Compound & Symmetry & Case & Theory & Remark & Result \\
\hline
ZnGaInO$_{4}$ & P2/m & Ga vacancy defect ($\mathrm{Vac_{Ga}}$), Ga and Zn ordered in rows, charge -3, atom: O with 1 Ga at 1.80 Å and 2 Zn at 1.89 to 1.99 Å, 2.2 Å from the defect & HSE06 ΔSCF on r2SCAN geometries & such values missed their lab check & O 1s core-level shift relative to the same site in the perfect crystal -2.16 eV; O 1s binding energy minus its site-averaged value in the defect-free lattice -1.89 eV \\
a-Al$_{2}$O$_{3}$ with OH coverage of 7.2 nm⁻² & - & O atom (bonded to C, and to Al of the surface) of intact adsorbed CoCp(CO)2, surface concentration Γ = 0.90 nm⁻² & PBEsol ΔSCF on r2SCAN+rVV10 geometries & not checked against measurements; one small patch, and a learned potential made the glass; the surface is metastable, as it has a lower form & core-level O 1s binding-energy shift (relative to O bonded to C in gaseous CoCp(CO)2) 0.11 eV \\
MgO & Fm-3m & interstitial O, charge 0, atom: O with 6 Mg at 2.05 to 2.17 Å and 1 O at 2.53 Å, 3.7 Å from the defect & PBEsol ΔSCF on r2SCAN geometries & such values missed their lab check & O 1s binding energy shift with respect to the pristine bulk -0.22 eV \\
α-quartz SiO2 & P3221 & F on O's site next to Hf on Si's site, charge +1, atom: O with 1 Si at 1.62 Å and 1 Hf at 1.89 Å, 1.9 Å from the defect & HSE06 ΔSCF on r2SCAN geometries & such values missed their lab check & O 1s binding energy shift with respect to the pristine bulk -0.03 eV \\
Si(001)–SiO$_{2}$ interface & - & added O atom (bonded to 1 H at 0.96 Å and 1 Si at 1.64 Å with an angle of 119°; 0.6 Å into the amorphous SiO2 from the interface) at a Si dangling bond (backed by three Si, a model of the Pb1 centre) with added OH (charge 0; 0.5 Å into the amorphous SiO2 from the interface) in a stack & r2SCAN ΔSCF on HSE06 geometries & atoms' shifts narrowly missed their lab check; one small model of the interface & O 1s CLS vs. mean BE inside defect-free a-SiO$_{2}$ -1.15 eV \\
Al$_{2}$O$_{3}$ on (0001) Al$_{0.25}$Ga$_{0.75}$N & - & O atom (bonded to 3 Al at 1.78 to 2.00 Å; 6.4 Å from the defect's centre; 5.0 Å into the amorphous Al2O3 from the interface at the Ga face (0001) of Al0.25Ga0.75N) at an O vacancy (charge 0; 3.2 Å into the amorphous Al2O3 from the interface at the N face (000-1) of Al0.25Ga0.75N) in a stack & HSE06 ΔSCF & atoms' shifts narrowly missed their lab check; one small model of the interface; the glass has partly ordered & O 1s BE shift vs. the same atom without the defect -0.01 eV \\
amorphous Ga-Zn-O with Ga:Zn = 1:2 & - & O atom (neighbours Ga at 1.86 Å (which has 4 O), Zn at 1.95 Å (4 O), Zn at 1.97 Å (4 O), Zn at 2.20 Å (4 O)), quenched, defect-free, sample ID 2 & LAK ΔSCF on r2SCAN geometries & not checked against measurements; a learned potential made the glass & O 1s core-level binding energy shift relative to the O average in the defect-free film 0.35 eV \\
interface model of orthorhombic HfO$_{2}$(100) on a-Al$_{2}$O$_{3}$ & - & O atom (bonded to 3 Al at 1.83 to 1.92 Å and 1 Hf at 2.38 Å; 0.8 Å into the amorphous Al2O3 from the interface) in a stack & r2SCAN ΔSCF on HSE06 geometries & atoms' shifts narrowly missed their lab check; one small model of the interface; the band offset between the layers probably has the wrong sign & O 1s XPS chemical shift referenced to the mean line in the interior of the orthorhombic HfO$_{2}$ 0.87 eV \\
tetragonal rutile SnO$_{2}$ & - & substitutional Pd impurity at the Sn site ($\mathrm{Pd_{Sn}}$), charge 0, atom: O with 1 Pd at 2.02 Å and 2 Sn at 2.07 Å, 2.0 Å from the defect & PBEsol ΔSCF on r2SCAN geometries & such values missed their lab check & O 1s binding energy shift with respect to the pristine bulk -0.07 eV \\
amorphous In-Ga-Zn-O (In:Ga:Zn = 2:2:1) & - & O atom (neighbours Zn at 1.86 Å (which has 4 O), Zn at 1.86 Å (5 O), In at 2.07 Å (6 O); 2.75 Å from the defect) at interstitial H (charge -1; as H on metal; nearest metals Zn at 1.6 Å, In at 1.9 Å, In at 3.0 Å, Zn at 3.3 Å and Zn at 3.3 Å) & LAK ΔSCF on r2SCAN geometries & not checked against measurements; a learned potential made the glass; usually not the lowest form at this charge; includes a lasting rearrangement of the glass; without the cell's charged background, about 0.2 eV higher per unit of positive charge & O 1s core-level binding energy shift relative to the O average in the defect-free film -0.88 eV \\
amorphous In-Ga oxide (In:Ga = 1:1) & - & O atom (neighbours Ga at 1.92 Å (which has 4 O), In at 2.12 Å (5 O), In at 2.15 Å (5 O); 2.53 Å from the defect) at an O vacancy (charge 0; the missing O was bonded to 3 Ga; nearest metals Ga at 1.5 Å, Ga at 1.7 Å, Ga at 2.5 Å, In at 3.0 Å and Ga at 3.3 Å) & LAK ΔSCF on r2SCAN geometries & not checked against measurements; a learned potential made the glass & O 1s core-level binding energy shift relative to the O average in the defect-free film -0.31 eV \\
bare ($\bar{1}$11) surface of monoclinic HfO$_{2}$ & - & O atom (bonded to C, and to Hf of the surface; accepting an H bond from O) of intact adsorbed acetylacetone (enol), surface concentration Γ = 0.76 nm⁻² & r2SCAN ΔSCF on r2SCAN+rVV10 geometries & not checked against measurements; at best metastable, as a reacted form is lower & core-level shift (CLS) of O 1s with respect to O bound to C in the free acetylacetone molecule -0.58 eV; initial-state part of the O 1s shift (relative to O bonded to C in gaseous Hacac) 0.74 eV; final-state (screening) part of the O 1s shift (relative to O bonded to C in gaseous Hacac) -1.32 eV \\
hexagonal La$_{2}$O$_{3}$(0001) hydroxylated to 10.0 OH groups/nm² & - & surface O atom (bonded to H and 3 La, and to Hf of the adsorbate; donating an H bond to N; 0.1 Å below the adsorbate-free surface's top heavy atom) beside the adsorbed product of the step O-H* + Hf(NMe2)4 → O-Hf(NMe2)3* + HNMe2, surface concentration Γ = 0.83 nm⁻² & HSE06 ΔSCF on r2SCAN+rVV10 geometries & its lab check passed, but had no case like this; one of several forms of this termination; the surface is metastable, as it has a lower form; the substrate's O line converged slowly; the product may have lower forms; a little less sure, as it converged slowly & XPS chemical shift of O 1s from the substrate component 2.16 eV \\
amorphous In-Ga-Zn-O (In:Ga:Zn = 3:1:1) & - & O atom (neighbours Ga at 1.80 Å (which has 4 O), In at 2.06 Å (4 O), Zn at 2.06 Å (5 O); 3.22 Å from the defect) at an O vacancy (charge 0; the missing O was bonded to 3 In and 1 Ga; nearest metals Ga at 1.6 Å, In at 1.8 Å, In at 2.4 Å, In at 2.7 Å and In at 3.4 Å) & r2SCAN ΔSCF & not checked against measurements; a learned potential made the glass & O 1s core-level binding energy shift relative to the O average in the defect-free film -0.10 eV \\
monoclinic ZrO$_{2}$ & - & substitutional Ir impurity at the Zr site ($\mathrm{Ir_{Zr}}$), charge -1, atom: O with 1 Ir at 2.02 Å and 2 Zr at 2.04 to 2.09 Å, 2.0 Å from the defect & r2SCAN ΔSCF & such values missed their lab check & O 1s core-level shift relative to the same site in the perfect crystal 0.18 eV; O 1s binding energy minus its site-averaged value in the defect-free lattice -0.05 eV; O 1s initial-state CLS vs. the equivalent site in defect-free bulk 0.34 eV; final-state contribution to the O 1s core-level shift relative to the same site in the perfect crystal -0.16 eV \\
SiO$_{2}$ on the {0001} faces of 4H-SiC & - & O atom (bonded to 1 H at 0.98 Å and 2 Si at 1.76 Å; 4.2 Å from the defect's centre; 4.3 Å into the amorphous SiO2 from the interface at the Si face (0001) of 4H-SiC) at an O vacancy (charge +2; 3.8 Å into the amorphous SiO2 from the interface at the C face (000-1) of 4H-SiC) in a stack & HSE06 ΔSCF & atoms' shifts narrowly missed their lab check; one small model of the interface; atoms move off their sites; not converged with the cell's size & O 1s CLS vs. mean BE inside defect-free a-SiO$_{2}$ 3.92 eV \\
H-covered Si(100)-p(2×1) with all dimers doubly occupied (one H per dimer Si) & - & O atom (in COS; bonded to C) of reacted COS (inserted into a surface Si-Si bond), surface concentration Γ = 0.85 nm⁻² & HSE06 ΔSCF on r2SCAN+rVV10 geometries & not checked against measurements; other products may be lower; less sure, as electrons probably drifted into a level that the hole pulls down & O 1s XPS chemical shift referenced to the O atom bonded to C in the free COS molecule -4.67 eV \\
monoclinic HfO2(001) on amorphous SiO2 & - & O atom (bonded to 1 Si at 1.60 Å and 1 Hf at 1.96 Å with an angle of 131°; 5.5 Å from the defect's centre; 0.6 Å into the amorphous SiO2 from the interface) at interstitial H (charge -1; 0.8 Å into the amorphous SiO2 from the interface) in a stack & PBEsol ΔSCF on HSE06 geometries & atoms' shifts narrowly missed their lab check; one small model of the interface & O 1s BE shift vs. the same atom without the defect -0.20 eV; initial-state O 1s binding energy shift relative to the same atom in the defect-free structure -0.22 eV; final-state contribution to the O 1s core-level shift relative to the same atom without the defect 0.02 eV \\
amorphous In-Ga-Zn-O (In:Ga:Zn = 1:3:6) & - & O atom (of a hydroxyl; neighbours Ga at 1.90 Å (which has 4 O), Zn at 2.08 Å (4 O), Zn at 2.18 Å (4 O); H at 1.005 Å; 1.01 Å from the defect) at interstitial H (charge -1; as a hydroxyl; nearest metals Ga at 2.3 Å, Zn at 2.4 Å, Zn at 2.7 Å, Zn at 2.8 Å and In at 3.0 Å) & HSE06 ΔSCF on r2SCAN geometries & a learned potential made the glass; metals trap two of the electrons, and in HSE06 such forms are almost never as stable as charge +1; without the cell's charged background, about 0.2 eV higher per unit of positive charge & O 1s core-level binding energy shift relative to the O average in the defect-free film 2.07 eV \\
amorphous In-Ga-Zn-O (In:Ga:Zn = 4:1:1) & - & O atom (neighbours In at 2.17 Å (which has 6 O), In at 2.20 Å (6 O), In at 2.22 Å (5 O), In at 2.35 Å (6 O); 3.88 Å from the defect) at an O vacancy holding one H (charge +1; as H on metal; the missing O was bonded to 4 In; nearest metals In at 2.0 Å, In at 2.1 Å, In at 2.2 Å, In at 2.8 Å and In at 3.7 Å) & LAK ΔSCF on r2SCAN geometries & not checked against measurements; a learned potential made the glass; without the cell's charged background, about 0.2 eV higher per unit of positive charge & O 1s core-level binding energy shift relative to the O average in the defect-free film 0.03 eV \\
amorphous In-Ga-Zn-O (In:Ga:Zn = 2:1:2) & - & O atom (neighbours Ga at 1.84 Å (which has 4 O), Ga at 1.90 Å (5 O), Zn at 1.96 Å (5 O)), quenched, defect-free, sample ID 3 & LAK ΔSCF on r2SCAN geometries & not checked against measurements; a learned potential made the glass & O 1s core-level binding energy shift relative to the O average in the defect-free film -0.14 eV \\
SiO$_{2}$ on Si$_{0.75}$Ge$_{0.25}$(001) pseudomorphic to Si & - & O atom (bonded to 1 H at 1.00 Å and 2 Si at 1.82 to 1.83 Å; bonded to the added H; at the interface) at interstitial H (charge +1; 1.0 Å into the amorphous SiO2 from the interface) in a stack & HSE06 ΔSCF & atoms' shifts narrowly missed their lab check; one small model of the interface; the alloy is an ordered stand-in & O 1s BE shift vs. the same atom without the defect 2.92 eV \\
beta-Ga2O3 & C2/m & vacancy of O, charge +2, on the Ga site with 4 O at 1.84 to 1.87 Å and the O site with 4 Ga at 1.87 to 2.08 Å, atom: O with 4 Ga at 1.89 to 2.06 Å, 2.1 Å from the defect & HSE06 ΔSCF on r2SCAN geometries & such values missed their lab check & O 1s core-level shift relative to the same site in the perfect crystal 1.17 eV; O 1s binding energy minus its site-averaged value in the defect-free lattice 0.94 eV \\
amorphous In-Ga-Zn-O (In:Ga:Zn = 2:3:1) & - & O atom (of those within 4 Å) whose 1s level changes most at an O vacancy holding one H (charge -1; with two electrons trapped on metals) & r2SCAN ΔSCF & not checked against measurements; a learned potential made the glass; without the cell's charged background, about 0.2 eV higher per unit of positive charge; most sites may ionize in a larger cell; some sites include a lasting rearrangement of the glass; most sites are probably less stable than at charge +1 & mean shift in O 1s core-electron binding energy (ΔCEBE) across 6 sites, measured from the oxygen average in the defect-free film -0.24 eV; shift in O 1s core-electron binding energy (ΔCEBE) from the O average of the film without defects, minimum of 6 sites -0.68 eV; O 1s core-level binding energy shift relative to the O average in the defect-free film (maximum over 6 sites) 0.50 eV \\
diamond-cubic Ge & Fd$\bar{3}$m & F–O complex ($\mathrm{F_{i}}$–$\mathrm{O_{i}}$), at the measured lattice, charge +1, atom: O with 2 Ge at 1.78 to 1.83 Å, part of the defect & PBEsol ΔSCF on r2SCAN geometries & such values missed their lab check; one k-point can split like atoms by about 0.3 eV & O 1s core-level shift with respect to the oxygen interstitial in the 0 charge state 0.54 eV \\
adsorbate-free Cu(111) & - & O atom (in MoO2; bonded to Mo, and to Cu of the surface) of the adsorbed product of the step MoO2Cl* → MoO2* + Cl* (earlier: MoO2Cl2 dissociates at its bond to Cl), surface concentration Γ = 1.14 nm⁻² & PBEsol ΔSCF on r2SCAN+rVV10 geometries & not checked against measurements; the product may have lower forms & O 1s CLS vs. Mo-bonded O in gas-phase MoO$_{2}$Cl$_{2}$ (WF of the adsorbate-free surface added) -3.83 eV \\
non-crystalline HfO$_{2}$ confined between the (001) faces of two Ti$_{3}$AlC electrodes & - & O atom (bonded to 2 Hf at 2.00 to 2.03 Å and 1 Ti at 2.00 Å; 2.8 Å from the defect's centre; 2.0 Å into the amorphous HfO2 from the electrode's outer plane) at an O vacancy (1.8 Å into the amorphous HfO2 from the electrode's outer plane) in a stack & PBEsol ΔSCF on r2SCAN geometries & atoms' shifts narrowly missed their lab check; one small model of the interface; the stack's own moments are left out; the shift's zero is unsure by a few tenths of an eV & ΔBE(O 1s) vs. the defect-free a-HfO$_{2}$ average at 3–5.5 Å from the metal -0.51 eV; O 1s initial-state BE shift relative to the average for atoms between 3 and 5.5 Å from the metal in pristine amorphous HfO$_{2}$ -0.12 eV; final-state relaxation contribution to the O 1s BE shift relative to the average for atoms 3 to 5.5 Å from the metal in pristine amorphous HfO$_{2}$ -0.39 eV \\
adsorbate-free Mo(110) & - & O atom (in MoO2; bonded to Mo, and to 3 Mo of the surface) of the adsorbed product of the step MoO2Cl* → MoO2* + Cl* (earlier: MoO2Cl2 dissociates at its bond to Cl), surface concentration Γ = 0.89 nm⁻² & RPBE ΔSCF on r2SCAN+rVV10 geometries & not checked against measurements; the product may have lower forms & O 1s CLS vs. Mo-bonded O in gas-phase MoO$_{2}$Cl$_{2}$ (WF of the adsorbate-free surface added) -2.89 eV \\
amorphous In$_{3}$GaZn$_{2}$O$_{8}$ capped with amorphous Al$_{2}$O$_{3}$ & - & O atom (bonded to 2 Zn at 1.95 to 1.96 Å and 2 In at 2.10 to 2.31 Å; 1.7 Å into the amorphous In3GaZn2O8 from the interface) in a stack & PBEsol ΔSCF on HSE06 geometries & atoms' shifts narrowly missed their lab check; one small model of the interface & O 1s BE shift (reference: mean peak position inside the amorphous In$_{3}$GaZn$_{2}$O$_{8}$ film) 0.56 eV; initial-state O 1s CLS (vs. a-In$_{3}$GaZn$_{2}$O$_{8}$ interior average) 0.47 eV; O 1s final-state shift vs. the mean BE inside the a-In$_{3}$GaZn$_{2}$O$_{8}$ layer 0.09 eV \\
Si(001)/SiO$_{2}$/HfO$_{2}$ stack & - & O atom (bonded to 4 Hf at 2.11 to 2.33 Å; 1.9 Å into the amorphous HfO2 from the SiO2/HfO2 interface nearest the channel's upper face) in a stack & HSE06 ΔSCF & atoms' shifts narrowly missed their lab check; one small model of the interface; includes this model's interface dipole & O 1s core-level shift relative to the mean binding energy inside the amorphous SiO$_{2}$ on the channel's top face -1.14 eV \\
Al$_{2}$O$_{3}$/In-terminated InAs(001) & - & O atom (bonded to 4 Al at 1.78 to 2.28 Å; 3.1 Å into the amorphous Al2O3 from the interface) in a stack & HSE06 ΔSCF & atoms' shifts narrowly missed their lab check; one small model of the interface & O 1s BE shift (reference: mean peak position inside the amorphous Al$_{2}$O$_{3}$ film) -0.55 eV \\
amorphous SiO2 on amorphous InGaZnO4 (model 2) & - & O atom (bonded to 1 H at 0.99 Å, 1 Zn at 1.94 Å and 2 In at 2.15 to 2.35 Å; bonded to the added H; 4.8 Å into the amorphous InGaZnO4 from the interface) at Mg on Ga's site with added H (charge 0; 4.3 Å into the amorphous InGaZnO4 from the interface) in a stack & r2SCAN ΔSCF on HSE06 geometries & atoms' shifts narrowly missed their lab check; one small model of the interface & O 1s CLS vs. mean BE inside defect-free a-InGaZnO$_{4}$ 1.82 eV \\